Simulation summary

- ScBi2SbTe6 (Pm): PET-OMAD-S+D3(BJ) (machine-learned potential) (remark: without LO-TO splitting) highest zone-center phonon frequency 225 cm-1